| Crystal | Symmetry | Case | Functional | Remark | Result |
|---|---|---|---|---|---|
| La3NTeSe(1 1 0) surface | P21/m | 3.8 Å slab | DFT (LDA) | - | workfunction 2.89 eV |
| MgYAu2Zn2 | P-3m1 | - | DFT-HSE06 | doubtful: it includes the strain energy of another functional's geometry | formation energy per atom -0.58 eV/atom |
| Rh5Sr8 | Pm-3m | point defect V(Sr)[0], 26-atom supercell | DFT-PBEsol | - | N(E) within ~0.4 eV of EF 0.608 states/eV per atom |
| Th2NBiO(1 0 0) surface | I-4m2 | 6.1 Å slab | DFT-PBEsol | - | mean NN distance 2.433 Å; distance between the top and bottom atomic planes of the slab 4.051 Å; separation of the closest pair of atoms 2.212 Å |
| MoSnO4 | I41md | point defect Ta(Mo), substituted fraction x = 1/4 | PBEsol+DMFT | not the ground state | largest long-lived d-shell local moment in the paramagnetic state 2.685 μB; maximum instantaneous local moment of a d shell 2.885 μB |
| GaNbZr | P4/nmm | - | DFT-r2SCAN | - | theoretical bandgap energy 0.00 eV |
| Ca8Sr4Ba | C2/m | - | DFT-r2SCAN | - | unit cell dimension a 12.98 Å; lattice parameter b 5.785 Å; lattice parameter c 16.93 Å; D_calc 2.119 g/cm3; mean NN distance 4.015 Å; interaxial angle β in the conventional cell 94.60 ° |
| Ta5W3 | R32 | - | DFT-HSE06 | doubtful: it includes the strain energy of another functional's geometry | alloy formation energy referenced to the Pm-3n phases of tungsten and tantalum 22.25 meV/atom |
| Y8As3PS3 | R-3m | point defect P(i)[0], 30-atom supercell | DFT-r2SCAN | - | max. displacement of host atoms 0.062 Å |
| LaYAl2 | P4/mmm | (110) surface, 5.2 Å film | DFT-HSE06 | - | N(E) within ~0.2 eV of EF 0.613 states/eV per atom |
| TiInAgS3(0 1 0) surface | Cmcm | 22.7 Å slab | HISS | - | theoretical bandgap energy 0.50 eV |
| Ti3Si | Pm-3n | point defect Nb(Ti), substituted fraction x = 1/24 | vdW-DF-C09 | doubtful: it includes the strain energy of another functional's geometry | ΔE_sub 0.07 eV |